Computed values

Q: What does r2SCAN+rVV10 give for the reaction RuCpEt(CO)2 → Ru(C5H5)Et(CO)* + CO* (RuCpEt(CO)2 = dicarbonyl(cyclopentadienyl)(ethyl)ruthenium) at a full inhibitor layer of aniline (bound by aniline → C6H6N* + ½ H2; 1.9 per nm²), less one molecule per cell, on clean (0001) surface of ruthenium (cell footprint 1.57 nm²)?
A: The TS Ru···C distance, shorter reacting contact is 1.86 Å and the reacting Ru-C distance at the transition state (longer of two) is 2.58 Å.

Q: What does scalar-relativistic Hartree-Fock give for the Cr + La system (two neutral atoms in free space) (lowest-lying state found, measured from the free-atom dissociation limit) (remark: not checked against measurements)?
A: The V(r = 0.3 Å) is 8398.5 eV, the V(r = 0.35 Å) is 5677.6 eV, the V(r = 0.4 Å) is 3995.0 eV, the V(r = 0.45 Å) is 2858.7 eV, the V(r = 0.5 Å) is 2045.0 eV and the V(r = 0.6 Å) is 1102.5 eV.

Q: What does ωB97M-V//ωB97X-D3(BJ) give for gaseous TiCpF2 (name: (cyclopentadienyl)difluorotitanium)?
A: The Ti 3d AO contribution to the ionized MO (vertical ionization) is 82 %, the Ti 4s AO contribution to the ionized MO (vertical ionization) is 8 %, the fraction of the vertically ionized orbital outside the occupied free-atom shells is 5 % and the r_rms (ionized orbital, vertical ionization) is 1.1 Å.

Q: What does PBEsol ΔSCF on r2SCAN+rVV10 geometries give for an N atom (in Cl3H2NTa; bonded to 2 H and Ta) of the adsorbed product of the step N-TaCl4* + NH3 → N-TaCl3(NH2)* + HCl (earlier: TaCl5 binds at N-H and loses Cl as HCl) on β-Si3N4(0001) with 6.0 NH2 and 6.0 NH per nm² (coverage 0.67 per nm²) (remark: not checked against measurements; the product may have lower forms)?
A: The N 1s binding energy shift relative to N bonded to 3 H in gas-phase NH₃ is -3.95 eV.

Q: What does transition-state theory on PBE0-D3(BJ) on r2SCAN+rVV10 geometries give for one Xe atom in OSG network (SiCOH) of composition Si₃₂C₁₆O₄₈H₃₂ whose bridging units are 25% CH₂ (remark: not checked against measurements; the glass is a bond-switching model; may hold only below about 10^4 Pa; uncertain by an order of magnitude or more; a real film may be far more permeable)?
A: The log10 of the permeation coefficient in mol/(m·s·Pa) (low-pressure limit, 25 °C, median of 5 cells) is -37.6.

Task: estimate the DFT-r2SCAN result for a Zn atom (with a share of the trapped electrons; neighbours O at 1.89 and 1.95 Å; nearest metal Ga at 2.34 Å; 2.74 Å from the defect) at interstitial H (charge -1; as a hydroxyl; nearest metals Ga at 2.4 Å, Zn at 2.5 Å, Ga at 2.5 Å, Zn at 2.7 Å and Zn at 2.8 Å) in InGaZnO₄ (amorphous, quench rate = 3 K/ps) (remark: a learned potential made the glass; it may ionize in a larger cell; metals trap two of the electrons, and in HSE06 such forms are almost never as stable as charge +1; includes a lasting rearrangement of the glass).
Answer: defect-induced increase in the s-electron population of the atom's sphere 0.16

Task: estimate the ωB97M-V/SMD//B3LYP-D4 result for the aqueous reaction H10N6Si4 (SMILES N1[SiH]2N[SiH]3N[SiH]1N[SiH](N2)N3) + H2O → H12N6OSi4 (SMILES N[SiH]1N[SiH]2N[SiH](O)N[SiH](N1)N2) (non-ionized species at 1 mol·L⁻¹ in pure water, solvent not modeled explicitly) (remark: checked against only a few measurements).
Answer: free energy of reaction ΔGr (T = 25 °C) -86.0 kJ/mol and reaction electronic energy -117.1 kJ/mol

Task: estimate the RPBE//rev-vdW-DF2 result for H atom transfer from adsorbed CH₃CH₂CH to the Al-terminated RuAl(100) surface, leaving CH₃CH₂C*.
Answer: intrinsic activation energy of the surface step, from the adsorbed reactant 1.68 eV